Computed values

HSE06 gives an Au–F defect pair (Au_Si–F_i) in diamond cubic elemental silicon (charge +1, spin 1/2, about Cs symmetry, nucleus: Si with 4 Si at 2.34 to 2.36 Å, 5.79 Å from the atom with the most spin) (remark: the isotropic part lacks core polarization) a principal ²⁹Si hyperfine value (smallest in size) of -10.7 MHz, a principal ²⁹Si hyperfine value (middle in size) of -11.2 MHz and a principal ²⁹Si hyperfine value (largest in size) of -17.4 MHz.